Calculated properties

Cs2KRbMg2Cd2Sb4 [Fmm2]
functional: DFT-r2SCAN
direction-averaged hole mass m_h (harmonic mean): 0.425 m_e
E_mix (ref. CsRbMgCdSb2 and CsKMgCdSb2, both Pmm2): -0.101 meV per atom

Rb2SrSnTe4 [I-42m]
functional: r2SCAN+SOC
direction-averaged hole mass m_h (harmonic mean): 0.670 m_e

LaCO3F [P-62m]
functional: DFT-PBEsol
remark: doubtful
direction-averaged hole mass m_h (harmonic mean): 2.175 m_e

In2AlGaSe6 [P1]
functional: DFT-PBEsol
direction-averaged hole mass m_h (harmonic mean): 0.296 m_e
isotropic shear modulus μ (Hill approximation): 16.19 GPa
aggregate Young's modulus Y (VRH): 40.93 GPa
max. Γ phonon freq. (computed cell): 382.6 1/cm
E_mix (ref. InGaSe3 and InAlSe3, both Cc): 0.414 meV per atom
ν_H: 0.264